Computed values

compound, space group, system, method, remark, result
amorphous InGaZnO4 with a surface OH density of 6.9 nm⁻², -, "band of the O-H stretch of weakly hydrogen-bonded OH bonded to Ga and W (one mode per cell) at the reacting site after the step O-H* + WF6 → O-WF5* + HF, 1.2 nm² cell", rev-vdW-DF2, "not checked against measurements; one small patch, and a learned potential made the glass; the product may have lower forms", "infrared intensity (per cell, field normal to the surface) 53 km/mol"
C, Fd-3m, "substitutional Co on the C site at the 90° Shockley partial dislocation, Burgers vector 1/6⟨112⟩, line along ⟨110⟩, glide plane (111), core structure: glide set, with the double-period reconstruction, one defect per 10.1 Å of line", HSE06 on r2SCAN geometries, not checked against measurements, "most stable charge state (at the core, Fermi level at mid-gap) 0.00 e; most stable charge state (in the bulk, Fermi level at mid-gap) 0.00 e; transition level above the bulk valence band (+1/0, at the core) 0.81 eV; transition level above the bulk valence band (0/-1, at the core) 2.81 eV; transition level above the bulk valence band (-1/-2, at the core) 3.05 eV; transition level above the bulk valence band (+1/0, in the bulk) 1.86 eV"
cubic Y2O3, Ia-3, "F_O–Ca_Y complex, charge -1, spin 1/2, on the Y site with 6 O at a mean 2.28 Å, about C1 symmetry, nucleus: Y with 6 O at 2.27 to 2.34 Å, 3.83 Å from the atom with the most spin", DD-PBE0 on HSE06 geometries, -, net spin on the atom (in its Voronoi cell) 0.114 electrons
SnF4 (001) surface, -, "reaction Sn(DME)* + 4 F* → Sn vacancy + SnF4(DME)(g) (DME = 1,2-dimethoxyethane) at a top Sn atom (originally bonded to 6 F), 1.65 nm² cell", HSE06-D3(BJ)//r2SCAN+rVV10, not checked against measurements, desorption energy of the etch product 3.65 eV
uncovered Al(111) substrate, -, "one impact of a neutral 25 eV Ar atom, incident along the normal, aimed at a point 0.1 Å from the highest Al atom, on a line that passes 0.10 Å from Al at the top and 1.54 Å from Al 2.5 Å below the top, slab at 0 K", r2SCAN+rVV10 on r2SCAN geometries, "not checked against measurements; one trajectory, not a mean", "lasting energy change (of the relaxed slab and whatever left it, at rest, over the untouched slab and the free projectile) 3.23 eV"
α-cristobalite SiO2(101) slab terminated by 2.4 Me3SiO and 2.4 OH groups per nm² of surface, -, "C atom (in C5H2F6O2; bonded to 3 F and C; one of 2 alike) of reacted hexafluoroacetylacetone (enol) (turned into C6H5F6O2 (with CH3 from the slab, on Si)), coverage 0.61 per nm²", r2SCAN ΔSCF on r2SCAN+rVV10 geometries, not checked against measurements; one of several forms of this termination; other products may be lower, "core-level C 1s binding-energy shift (relative to C bonded to 3 F and C in gaseous Hhfac, a mean over 2 such atoms) -1.69 eV; initial-state part of the C 1s shift (relative to C bonded to 3 F and C in gaseous Hhfac, a mean over 2 such atoms) -1.17 eV; final-state (screening) part of the C 1s shift (relative to C bonded to 3 F and C in gaseous Hhfac, a mean over 2 such atoms) -0.52 eV"
Ca5Sn4O13, Cmc21, -, HSE06 on r2SCAN+rVV10 geometries, -, theoretical band gap 4.35 eV
reaction Rh(CH2CHCH2)(CO)2* → Rh(CH2CHCH)(CO)2* + H* on Si-terminated MnP-type RhSi(011) (axes b < a < c) precovered with 12.6 H per nm², -, 1.58 nm² cell, r2SCAN+rVV10//rev-vdW-DF2, "the same calculation in rev-vdW-DF2 missed its lab check on clean surfaces' barriers; the layer rearranges into a higher form than its reference, and a lower one may exist", "activation barrier from the adsorbed reactant 2.12 eV; energy of the transition state relative to the gas-phase reactant 0.28 eV; energy of the transition state less that on the clean surface, both relative to the gas 1.97 eV"
an O vacancy near the interface of amorphous Al2O3 on monolayer WSe2, -, "3.8 Å into the amorphous Al2O3 from interface 2, at a site bonded to 3 Al", HSE06+D3(BJ), one site in one model; a nearby site is lower; a lower state of another sort isn't counted; not converged with the cell's size; a lower structure may be missing; this method missed its lab check, transition level above valence band of monolayer WSe2 (+2/0) 1.73 eV; transition level below conduction band of monolayer WSe2 (+2/0) 0.02 eV; transition level above valence band of amorphous Al2O3 (+2/0) 4.01 eV; transition level below conduction band of amorphous Al2O3 (+2/0) 1.43 eV
wurtzite AlN, P6_3mc, "Zn_Al–Be_Al complex, charge -1, spin 1/2, about Cs symmetry, nucleus: Zn with 4 N at 1.96 to 2.24 Å, part of the defect, 2.24 Å from the atom with the most spin", DD-PBE0 on HSE06 geometries, -, quadrupole coupling eQVzz/h of ⁶⁷Zn 50.6 MHz; net spin on the atom (in its Voronoi cell) 0.050 electrons
TaN, P-62m, "interstitial I diffusion, at rest I takes a site of N and pushes that atom out, in the fastest direction, along [001]", RPBE + harmonic transition-state theory on rescaled r2SCAN geometries and vibrations, "not checked against measurements; the small cell strains the interstitial, raising its energy; the small cell strains the saddle, raising its energy; one saddle of the network is mostly a move of host atoms, with an assumed prefactor; a lower path may have been missed; most of the impurity would be trapped at vacancies, so a measured diffusivity would be lower", log10 of the diffusivity in m²/s (100 °C) -56.7; log10 of the diffusivity in m²/s (400 °C) -34.5; log10 of the diffusivity in m²/s (800 °C) -24.3; activation energy of diffusion (Arrhenius slope at 400 °C) 3.68 eV; log10 of the diffusion prefactor D0 in m²/s (400 °C) -7.0
antiparallel bilayer of Bi2Se3 in AbCaB CbAcB stacking, -, "sites lettered from the bottom, anions in capitals", HSE06 on r2SCAN+rVV10 geometries, not checked against measurements, valence band maximum relative to the vacuum above (at 0.05 of the way from Γ to M) -6.060 eV; share of the valence band maximum on layer 1 from the bottom 48 %; share of the valence band maximum on layer 2 from the bottom 52 %; conduction band minimum relative to the vacuum above (at Γ) -4.965 eV; share of the conduction band minimum on layer 1 from the bottom 56 %; share of the conduction band minimum on layer 2 from the bottom 44 %
reaction Ir(EtCp)(chd)(g) + 39/2 O3(g) → Ir(s) + C6H6(g) + 7 CO2(g) + 39/2 O2(g) + 11/2 H2O(g), -, "chd: 1,3-cyclohexadiene", r2SCAN+rVV10//rev-vdW-DF2, "this method missed its lab check, putting depositions too far uphill", electronic reaction energy -75.99 eV; reaction free energy with each gas at 1 bar (200 °C) -84.43 eV; reaction free energy with each gas at 1 bar (300 °C) -86.25 eV; reaction free energy with each gas at 1 bar (400 °C) -88.03 eV
amorphous Hf2Si2O5N2, -, "reaction Si-O + H2 → Si-H + H-O of one molecule with one Si-O bond, at one 1.59 Å bond picked as typical, with the attacked Si bonded to 2 O and 2 N, and the leaving O to 1 Si and 1 Hf at an angle of 171° to the bond, with the molecule beside it, before it reacts", r2SCAN+rVV10, a learned potential made the glass, Bader charge of the attacked Si 3.18 e; Bader charge of the leaving O -1.51 e; Bader charge of the molecule's attacking H 0.00 e; Bader charge of the transferred H 0.00 e
In-Ga-O in the amorphous phase (In:Ga at. ratio 1:5), -, "In atom (neighbours O at 2.11, 2.14, 2.17, 2.17, 2.20 and 2.35 Å; nearest metal Ga at 3.17 Å), defect-free, quenched sample 8", r2SCAN ΔSCF, not checked against measurements; a learned potential made the glass, core-level In 3d binding-energy shift (relative to its element's mean in the defect-free film) -0.26 eV
"bare Si(100), with buckled dimers (p(2×2))", -, "band of the umbrella of CH3 bonded to N (mixed with the antisymmetric deformation of CH3 bonded to N; 6 modes per cell) at the reacting site after the step HfCp(NMe2)3 → Hf(C5H5)(NMe2)2* + NMe2*, 1.2 nm² cell", r2SCAN+rVV10, the product may have lower forms, harmonic wavenumber of the band's lowest mode 1404 cm-1; harmonic wavenumber of the band's highest mode 1442 cm-1
the reaction Al(CH3)2ClI* + ZrI3* → Zr(CH3)I3* + Al(CH3)ClI* on Al-terminated D023-ZrAl3(110), -, -, rev-vdW-DF2, "the barrier may be too low, as DFT didn't follow the whole path", Al-C distance in the transition state (breaking bond) 3.27 Å; C-Zr distance in the transition state (forming bond) 2.62 Å; magnitude of the transition state's imaginary frequency (rigid slab) 30 cm-1; net Bader charge on the adsorbate in the transition state -1.22 e; zero-point correction to the forward barrier -0.01 eV
polar orthorhombic (Pca21) Hf0.5Zr0.5O2 with Ba on 3.12% of the cation sites and compensating vacancies on 1.56% of the O sites, -, "clamped to the polar phase's (001) plane at -3% biaxial strain, in its own lowest orientation, one quasi-random Zr16Hf15BaO63 cell", r2SCAN+rVV10, not checked against measurements, shortest edge of the pseudocubic cell 4.891 Å; middle edge of the pseudocubic cell 5.114 Å; longest edge of the pseudocubic cell 5.326 Å
single interstitial Y atom in a-NbN, -, "relaxed from the largest voids, mean over sites", r²SCAN, this method missed its lab check; a learned potential made the glass; the glass settled further at some sites; other atoms move most in some hops; single hops understate the barrier to diffusion, barrier of the easiest single hop 2.94 eV; solution energy at the easiest hop's saddle (against bulk Y) 1.74 eV
"GaN(10-10), with one OH on each top Ga and one H on each top N, after replacing 1.0 OH per nm² by Cl", -, 0.99 nm² cell, r2SCAN+rVV10, from a provisional projection, mean ICOHP of the intact back bonds to N before the modification (surface Ga bonded to 1 Cl of the added atoms) -5.52 eV; mean ICOHP of the intact back bonds to N after the modification (surface Ga bonded to 1 Cl of the added atoms) -5.61 eV
clean (-111) surface of ZrO2 in the monoclinic phase, -, "band of the Mo-O stretch of O bonded to Mo and two Zr (one mode per cell) at the reacting site after the step MoO2Cl2 → MoO2Cl* + Cl*, 1.3 nm² cell", rev-vdW-DF2, such values missed their lab check in r2SCAN+rVV10; the product may have lower forms, harmonic wavenumber 704 cm-1
rearranged amorphous HfO2 with F, -, "recoil ejection of HfF from the surface, kick along the outward normal to the group HfF as a whole, which has 2 Hf-O and 3 Hf-F bonds to the surface and whose Hf lies 1.90 Å below the highest atom, 1.19 nm² cell at 0 K", r²SCAN, a learned potential made the glass, mean Bader charge of the O bonded to it (before the kick) -1.27 e
single Co adatom on Mo(110) with Sb in a quarter of its top layer, -, -, transition-state theory on r2SCAN+rVV10, "not checked against measurements; the adatom is metastable, as it's lower once it enters or rearranges the surface; functionals disagree on its spin; the added element's arrangement is assumed", rate per path of hopping in the easiest direction (25 °C) 0.025 s⁻¹; rate per path of hopping in the easiest direction (100 °C) 16 s⁻¹; rate per path of hopping in the easiest direction (250 °C) 25000 s⁻¹; rate per path of hopping in the easiest direction (400 °C) 1.5e+06 s⁻¹
Ru, P6_3/mmc, "substitutional-interstitial Ta-N pair (Ta on the Ru site), 96-site supercell, 3.63 Å apart, sharing 2 host neighbours, N beside 6 Ru", PBEsol on rescaled r2SCAN geometries, not checked against measurements, binding energy (positive if they attract) 0.084 eV
interstitial F atom in the subsurface layers of the Si/Ti-terminated Ti5Si3(0001) slab, -, "the most weakly bound atom of an adsorbed layer of 10.4 F atoms/nm² (5 per cell), with the others left on the surface, most stable site 2.15 to 4.3 Å deep", BEEF-vdW on rescaled rev-vdW-DF2 geometries, "the same calculation in rev-vdW-DF2 missed its lab check on pure metals; reference state: metastable, as a structure with one of the layer's atoms under the surface lies lower", energy relative to F on the surface -0.82 eV
4H-SiC, P6_3mc, "O_i–Al_Si complex, in its lowest form at each charge", DD-r2SCAN, not checked against measurements, lowest principal value of the elastic dipole (positive if it expands the crystal) (charge 0) 12.8 eV; middle principal value of the elastic dipole (positive if it expands the crystal) (charge 0) 13.0 eV; highest principal value of the elastic dipole (positive if it expands the crystal) (charge 0) 31.2 eV
single Br atom inserted into amorphous Ti42Si8N50, -, "in one cell, at the most stable site, with nearby atoms Ti 2.50, Ti 2.60, Ti 2.71, Ti 2.84, Ti 3.12 Å away, without zero-point energy", PBEsol on rescaled r2SCAN geometries, "not checked against measurements; a site's energy may be too low, if the glass itself settled; a most stable site has a host atom moved to another place, and a lower one may have been missed; a learned potential made the glass", "solution energy at the most stable site (per atom, from Br2 gas) -1.58 eV"
Si–Ge bond oxidation in SiH2(GeH3)-GeH3 (SiGe cluster model) by aqueous H2O2, -, "4 further explicit waters, etchant at 1 mol/L, one-step oxidation", ωB97M-V/SMD//B3LYP-D4, this method missed its lab check, "Gibbs energy of the reactant complex relative to the separated reactants (25 °C) 24.9 kJ/mol; Gibbs energy of the transition state relative to the separated reactants (Si-O forms, Ge-O forms, Si-Ge breaks, O-O breaks and 4 H transfers, 25 °C) 129.0 kJ/mol; Gibbs energy of the product complex relative to the separated reactants (25 °C) -401.2 kJ/mol"
germanium vacancy (V_Ge) near the interface of SiO2 with (001)-oriented Si0.5Ge0.5 biaxially strained to match silicon, -, "3.7 Å into the Si0.5Ge0.5 from interface 1, at a site bonded to 1 Ge + 3 Si, Fermi level at the VBM of Si0.5Ge0.5, against Ge", HSE, one site in one model; not checked against measurements, formation energy (charge 0) 2.13 eV; formation energy (charge -1) 2.70 eV; formation energy (charge -2) 3.42 eV
the reaction cyclo[C(CHCH3)CH(O)CHCHCH]* + O* → cyclo[C(CHCH2)CH(O)CHCHCH]* + OH* on Rh(100), -, -, harmonic transition-state theory on rev-vdW-DF2, this method missed its lab check on barriers, "log10 of the forward rate constant in s⁻¹ (200 °C, per site at unit coverages) 2.3; log10 of the forward rate constant in s⁻¹ (300 °C, per site at unit coverages) 4.1; log10 of the forward rate constant in s⁻¹ (400 °C, per site at unit coverages) 5.3; log10 of the backward rate constant in s⁻¹ (300 °C, per site at unit coverages) 1.4"
Ga-Zn-O in the amorphous phase (Ga:Zn at. ratio 1:5), -, "O atom (bonded to 4 Zn; 3.00 Å from the defect) at an O vacancy holding two H (charge 0; as two H on metals; the missing O was bonded to 4 Zn; nearest metals Zn at 1.6 Å, Zn at 2.1 Å, Zn at 2.1 Å, Zn at 2.7 Å and Zn at 3.5 Å)", LAK on r2SCAN geometries, such values missed their lab check; a learned potential made the glass; includes a lasting rearrangement of the glass, quadrupole coupling C_Q of ¹⁷O -2.33 MHz
gas-phase ligand-exchange TS for Rh(C2H5)2Cl + Zn(C2H5)2 → Rh(C2H5)3 + Zn(C2H5)Cl, -, singlet path, ωB97X-D3(BJ), -, magnitude of the imaginary frequency 60 cm-1; Rh-Zn distance (additional bond between the two reactants) 2.40 Å; Rh-Zn Mayer bond order (additional bond between the two reactants) 0.36; Rh-C distance (additional bond between the two reactants) 2.37 Å; Rh-C Mayer bond order (additional bond between the two reactants) 0.19; Rh-H distance (additional bond between the two reactants) 1.94 Å